Calculated properties

formula & symmetry & system & method & remark & density of states N(E) averaged over approximately E$_{F}$ ± 0.4 eV [states/eV per atom] \\
\hline
VW$_{3}$S$_{4}$Se$_{4}$ & Cm, #8 & neutral missing W atom (site 1 of 3), calculated in a cell of 24 atoms & HSE06+D3(BJ) & doubtful: the cells may be in different spin or electronic states, so their differences needn't come from the stated change & 0.247 \\
AlZnCuNi & P4mm, #99 & - & HSE12 & - & 0.238 \\
Pd3NiSi4 & Pm & neutral Si-on-Pd antisite (site 3 of 3), 32-atom cell & r²SCAN+SOC & - & 0.288 \\
HfZrCu6 & Pmm2 & Au substituting for Cu (site 3 of 4), 1 in 24 & DFT-HSE06 & - & 0.392 \\